## a-InGaZnO4 (cooling rate 270 K/ps), O atom (bonded to 4 Zn; 3.75 Å from the defect) at an O vacancy holding two H (charge 0; as two H on metals; the missing O was bonded to 1 In, 1 Ga and 2 Zn; nearest metals Ga at 1.9 Å, Zn at 2.1 Å, Zn at 3.1 Å, In at 3.3 Å and In at 3.4 Å)
LAK on r2SCAN geometries results
remark: such values missed their lab check; a learned potential made the glass; includes a lasting rearrangement of the glass
C_Q(¹⁷O): -2.00 MHz